Crystal, System, Theory, Remark, Result
gaseous ZrCl2(NMe2)2⁻, "doublet, anion of: dichlorobis(dimethylamido)zirconium", ωB97X-D3(BJ), -, Hirshfeld charge of the zirconium atom 0.40 e; partial charge per Cl atom (Hirshfeld) -0.39 e; Hirshfeld charge q(NMe2) of each dimethylamido ligand -0.31 e; Hirshfeld spin density on Zr 0.80; Hirshfeld atomic spin population of each Cl 0.04; spin population per NMe2 group (Hirshfeld) 0.07
gaseous Zr(NH2)3(NMe2)⁻, "doublet, anion of: triamido(dimethylamido)zirconium", ωB97X-D3(BJ), more diffuse functions might bind the anion more; the ion is at best metastable, Hirshfeld charge of the zirconium atom 0.42 e; lowest Hirshfeld charge on a single amido ligand -0.36 e; highest Hirshfeld charge on an NH2 ligand -0.31 e; NMe₂ fragment Hirshfeld charge -0.43 e; Hirshfeld spin density on Zr 0.75; minimum Hirshfeld spin population on a single amido ligand 0.03
gaseous ZrCl3(OCH2CF3)⁺, "doublet, rearranged, cation of: trichloro(2,2,2-trifluoroethoxo)zirconium", ωB97X-D3(BJ), -, Hirshfeld charge of the zirconium atom 0.77 e; least positive chlorine partial atomic charge (Hirshfeld) -0.08 e; maximum Hirshfeld atomic charge q_max(Cl) 0.08 e; Hirshfeld spin density on Zr 0.00; minimum Hirshfeld spin population on any Cl atom 0.00; highest chlorine atomic spin population (Hirshfeld) 0.51
gaseous ZrCl(NH2)3, name: triamidochlorozirconium, ωB97X-D3(BJ), -, Hirshfeld charge of the zirconium atom 0.73 e; Hirshfeld charge of the chlorine atom -0.26 e; net Hirshfeld charge per NH₂ group -0.16 e
gaseous ZrF2(OH), name: difluoro(hydroxo)zirconium, ωB97X-D3(BJ), -, Hirshfeld charge of the zirconium atom 0.79 e; partial charge per F atom (Hirshfeld) -0.30 e; Hirshfeld charge on the hydroxyl group -0.20 e; Hirshfeld spin density on Zr 0.97; Hirshfeld atomic spin population of each F 0.01; spin population (Hirshfeld) of the hydroxido ligand 0.01
gaseous Zr(OtBu)2⁻, "doublet, anion of: bis(tert-butoxo)zirconium", ωB97X-D3(BJ), -, Hirshfeld charge of the zirconium atom -0.14 e; Hirshfeld charge on each tert-butoxo ligand -0.43 e; Hirshfeld spin density on Zr 1.00; Hirshfeld spin population on each tert-butoxo ligand 0.00
gaseous ZrCl2(OEt)⁺, "singlet, cation of: dichloro(ethoxo)zirconium", ωB97X-D3(BJ), -, Hirshfeld charge of the zirconium atom 1.10 e; partial charge per Cl atom (Hirshfeld) -0.07 e; q_Hirshfeld(OEt) 0.05 e
gaseous Zr(OMe)⁻, "triplet, anion of: methoxozirconium", ωB97X-D3(BJ), -, Hirshfeld charge of the zirconium atom -0.65 e; Hirshfeld charge on the methoxy ligand -0.35 e; Hirshfeld spin density on Zr 1.97; Hirshfeld spin population of the methoxide ligand 0.03
gaseous ZrCp2Cl⁻, "singlet, anion of: chlorobis(cyclopentadienyl)zirconium", ωB97X-D3(BJ), a ground state's spin is unsure, Hirshfeld charge of the zirconium atom 0.24 e; Hirshfeld charge per Cp ligand -0.43 e; Hirshfeld charge of the chlorine atom -0.38 e
gaseous ZrCp2Cl2⁻, "doublet, anion of: dichlorobis(cyclopentadienyl)zirconium", ωB97X-D3(BJ), -, Hirshfeld charge of the zirconium atom 0.36 e; Hirshfeld charge per Cp ligand -0.29 e; partial charge per Cl atom (Hirshfeld) -0.39 e; Hirshfeld spin density on Zr 0.63; lowest Hirshfeld spin population on one cyclopentadienyl ligand 0.13; highest Hirshfeld spin population on one cyclopentadienyl ligand 0.14
gaseous ZrF4⁺, "doublet, cation of: zirconium tetrafluoride", ωB97X-D3(BJ), -, Hirshfeld charge of the zirconium atom 1.37 e; least positive fluorine partial atomic charge (Hirshfeld) -0.18 e; maximum Hirshfeld atomic charge q_max(F) -0.01 e; Hirshfeld spin density on Zr -0.02; minimum Hirshfeld spin population on any F atom 0.00; highest fluorine atomic spin population (Hirshfeld) 0.51
gaseous ZrF(NMe2)⁻, "doublet, anion of: (dimethylamido)fluorozirconium", ωB97X-D3(BJ), -, Hirshfeld charge of the zirconium atom -0.23 e; Hirshfeld charge of the fluorine atom -0.36 e; NMe₂ fragment Hirshfeld charge -0.41 e; Hirshfeld spin density on Zr 0.98; Hirshfeld spin density on F 0.01; dimethylamido ligand spin population from Hirshfeld analysis 0.01
gaseous Zr(MeCp)Me(OMe)⁻, "singlet, anion of: methoxo(methyl)(methylcyclopentadienyl)zirconium", ωB97X-D3(BJ), -, Hirshfeld charge of the zirconium atom 0.23 e; net Hirshfeld charge on the C₅H₄Me ligand -0.52 e; methyl ligand charge (Hirshfeld) -0.37 e; Hirshfeld charge on the methoxy ligand -0.35 e
gaseous ZrCl3(OEt), name: trichloro(ethoxo)zirconium, ωB97X-D3(BJ), -, Hirshfeld charge of the zirconium atom 0.70 e; partial charge per Cl atom (Hirshfeld) -0.20 e; q_Hirshfeld(OEt) -0.10 e
gaseous ZrF2(NMe2)⁻, "singlet, anion of: (dimethylamido)difluorozirconium", ωB97X-D3(BJ), -, Hirshfeld charge of the zirconium atom 0.05 e; partial charge per F atom (Hirshfeld) -0.35 e; NMe₂ fragment Hirshfeld charge -0.35 e
gaseous Zr(CH2tBu)Cl3, name: trichloro(neopentyl)zirconium, ωB97X-D3(BJ), -, Hirshfeld charge of the zirconium atom 0.62 e; Hirshfeld charge on the neopentyl ligand -0.07 e; partial charge per Cl atom (Hirshfeld) -0.18 e
gaseous ZrS2⁺, "doublet, cation of: zirconium disulfide", ωB97X-D3(BJ), -, Hirshfeld charge of the zirconium atom 1.08 e; partial charge per S atom (Hirshfeld) -0.04 e; Hirshfeld spin density on Zr -0.10; Hirshfeld atomic spin population of each S 0.55
gaseous Zr(OH)2, name: dihydroxozirconium, ωB97X-D3(BJ), a ground state's spin is unsure, Hirshfeld charge of the zirconium atom 0.48 e; Hirshfeld charge on each OH ligand -0.24 e; Hirshfeld spin density on Zr 1.95; sum of the O and H Hirshfeld spin populations in each hydroxo ligand 0.03
gaseous Zr(O)H2⁺, "doublet, rearranged, cation of: dihydridooxozirconium", ωB97X-D3(BJ), -, Hirshfeld charge of the zirconium atom 1.16 e; Hirshfeld charge of the oxygen atom -0.30 e; least positive hydrogen partial atomic charge (Hirshfeld) -0.12 e; maximum Hirshfeld atomic charge q_max(H) 0.25 e; Hirshfeld spin density on Zr 0.99; Hirshfeld spin density on O 0.01
gaseous ZrH3⁻, "triplet, anion of: zirconium trihydride", ωB97X-D3(BJ), a ground state's spin is unsure, Hirshfeld charge of the zirconium atom -0.15 e; partial charge per H atom (Hirshfeld) -0.28 e; Hirshfeld spin density on Zr 1.92; minimum Hirshfeld spin population on any H atom 0.01; highest hydrogen atomic spin population (Hirshfeld) 0.03
gaseous Zr(NH2)2(NMe2)⁻, "singlet, anion of: diamido(dimethylamido)zirconium", ωB97X-D3(BJ), -, Hirshfeld charge of the zirconium atom 0.03 e; net Hirshfeld charge per NH₂ group -0.33 e; NMe₂ fragment Hirshfeld charge -0.37 e
gaseous ZrS2⁻, "doublet, anion of: zirconium disulfide", ωB97X-D3(BJ), -, Hirshfeld charge of the zirconium atom 0.20 e; partial charge per S atom (Hirshfeld) -0.60 e; Hirshfeld spin density on Zr 0.98; Hirshfeld atomic spin population of each S 0.01
gaseous Zr(NMe2)2(OH)⁻, "singlet, anion of: bis(dimethylamido)(hydroxo)zirconium", ωB97X-D3(BJ), -, Hirshfeld charge of the zirconium atom 0.08 e; Hirshfeld charge q(NMe2) of each dimethylamido ligand -0.36 e; Hirshfeld charge on the hydroxyl group -0.36 e
gaseous ZrCp(NH2)⁻, "doublet, anion of: amido(cyclopentadienyl)zirconium", ωB97X-D3(BJ), a ground state's spin is unsure, Hirshfeld charge of the zirconium atom -0.14 e; Cp ligand charge (Hirshfeld) -0.50 e; Hirshfeld charge on the NH2 ligand -0.36 e; Hirshfeld spin density on Zr 0.86; Hirshfeld spin population on the Cp ligand 0.16; Hirshfeld spin density on the amido ligand -0.01